Q: What does r2SCAN molecular dynamics give for the recoil ejection of WH from the surface of tungsten (110) (clean starting surface, added hydrogen coverage 4.7 nm⁻²) (WH kicked as a unit along the outward surface normal, shared ligands included, bound by 10 W-W, 1 W-H and 2 H-W bonds, W 1.11 Å below the topmost atom, 0.85 nm² supercell, T = 0 K) (remark: not checked against measurements)?
A: The estimated residual outward kinetic energy of W after escape, for a recoil energy of 11.4 eV is 0.28 eV and the estimated residual outward kinetic energy of W after escape, for a recoil energy of 15.36 eV is 4.40 eV.